First-principles data

We ran r2SCAN+D3(BJ) on C16H15 (P-1) (at 2 GPa) and found that its min. optical phonon freq. at Γ (imag. as negative) is 61.03 1/cm.
When rhombohedral Hf2N5NbZr2 (R-3m) is calculated with PET-OMat-S (machine-learned potential), the min. optical phonon freq. at Γ (imag. as negative) is 80.14 1/cm.
When tetragonal ordered AlP0.4As0.6 (I-4m2) is calculated with PET-MAD-S 1.6 (machine-learned potential), the min. optical phonon freq. at Γ (imag. as negative) is 79.33 1/cm.
We ran MACE-MPA-0 (machine-learned potential) on Pb2ScBiSn2O9 (Cmmm) and found that its min. optical phonon freq. at Γ (imag. as negative) is -172.7 1/cm.
We ran GGA-PBEsol on Y3AuIn5 (P-62m) and found that its min. optical phonon freq. at Γ (imag. as negative) is 61.25 1/cm.
When rhombohedral AgIn2Zn (R-3m) is calculated with PET-OMAD-S (machine-learned potential), the min. optical phonon freq. at Γ (imag. as negative) is 48.71 1/cm.
When La2In2Ge2O (I4/mmm) is calculated with r²SCAN, the min. optical phonon freq. at Γ (imag. as negative) is 50.80 1/cm.
When tetragonal B2MgMn2 (I4/mmm) is calculated with r²SCAN (remark: doubtful: it relaxed to a cell whose proportions differ from the given one's by over 8%), the min. optical phonon freq. at Γ (imag. as negative) is 233.3 1/cm.
When tetragonal ordered TiNi2In0.5Ga0.5 (P4/mmm) is calculated with PET-OMat-S (machine-learned potential), the min. optical phonon freq. at Γ (imag. as negative) is 63.68 1/cm.
We ran rVV10 on tetragonal carbon disulfide (P42/mnm) (at 2 GPa) and found that its min. optical phonon freq. at Γ (imag. as negative) is 78.11 1/cm.
When Mn2InN (P63/mmc) is calculated with GGA-PBEsol (remark: not the ground state), the min. optical phonon freq. at Γ (imag. as negative) is 67.84 1/cm.
When orthorhombic AgCu3Ru2 (Amm2) is calculated with GGA-PBEsol, the min. optical phonon freq. at Γ (imag. as negative) is 62.77 1/cm.
We ran PET-OMat-S (machine-learned potential) on cubic AuFe4Tb (F-43m) and found that its min. optical phonon freq. at Γ (imag. as negative) is 93.96 1/cm.
We ran PET-OMat-S (machine-learned potential) on tetragonal SbScY (I4/mmm) and found that its min. optical phonon freq. at Γ (imag. as negative) is 81.08 1/cm.
We ran rVV10 on orthorhombic C3H5Br5NNb (Pna21) and found that its min. optical phonon freq. at Γ (imag. as negative) is 14.73 1/cm.
We ran GGA-PBEsol on Ti2Fe7 (Fmmm) and found that its min. optical phonon freq. at Γ (imag. as negative) is 120.4 1/cm.
When monoclinic NaO5PSn (C2/c) is calculated with SevenNet-0+D3(BJ) (machine-learned potential), the min. optical phonon freq. at Γ (imag. as negative) is 49.33 1/cm.
We ran PET-OMat-S (machine-learned potential) on hexagonal La3Mg3PdPt2 (P-62m) and found that its min. optical phonon freq. at Γ (imag. as negative) is 65.74 1/cm.
When orthorhombic Ag3Pt5 (Amm2) is calculated with EAM (force field), the min. optical phonon freq. at Γ (imag. as negative) is 68.38 1/cm.
We ran HSE06+D3(BJ) on orthorhombic C2N2S3 (Pnma) and found that its min. optical phonon freq. at Γ (imag. as negative) is 38.07 1/cm.
When trigonal AuScSe2 (P3m1) is calculated with r²SCAN, the min. optical phonon freq. at Γ (imag. as negative) is -47.13 1/cm.
When monoclinic Mg2O6Sn3Zn (Cm) is calculated with MACE-MPA-0 (machine-learned potential), the min. optical phonon freq. at Γ (imag. as negative) is 83.62 1/cm.
We ran GGA-PBEsol on orthorhombic ordered Ta0.5Nb0.5As (Imm2) and found that its min. optical phonon freq. at Γ (imag. as negative) is 133.9 1/cm.
When orthorhombic Co6TaTi5 (Cmmm) is calculated with PET-OMat-S (machine-learned potential), the min. optical phonon freq. at Γ (imag. as negative) is 103.9 1/cm.
When hexagonal AsBiK6 (P-6m2) is calculated with WC, the min. optical phonon freq. at Γ (imag. as negative) is 37.88 1/cm.
We ran MACE-MPA-0 (machine-learned potential) on Ti4MnCo (Cmmm) and found that its min. optical phonon freq. at Γ (imag. as negative) is 133.3 1/cm.
When hexagonal AgPbY (P63/mmc) is calculated with HSE, the min. optical phonon freq. at Γ (imag. as negative) is -86.67 1/cm.
When Ti2Co7 (C2/m) is calculated with MACE-MPA-0 (machine-learned potential), the min. optical phonon freq. at Γ (imag. as negative) is 89.34 1/cm.
We ran MACE-MPA-0 (machine-learned potential) on monoclinic Mg2O4SnZn (P2/m) and found that its min. optical phonon freq. at Γ (imag. as negative) is -66.19 1/cm.
When monoclinic BaCl2HgO2Pb (Cm) is calculated with GGA-PBEsol, the min. optical phonon freq. at Γ (imag. as negative) is 52.90 1/cm, the average ε∞ is 4.463 and the directionally averaged long-wavelength refractive index is 2.113.
We ran r2SCAN+D3(BJ) on triclinic C30H32N2O2 (P-1) (at 3 GPa) and found that its min. optical phonon freq. at Γ (imag. as negative) is 63.58 1/cm.
When tetragonal Ag4AlCu3 (I4/mmm) is calculated with PET-OMAD-S (machine-learned potential), the min. optical phonon freq. at Γ (imag. as negative) is 89.30 1/cm.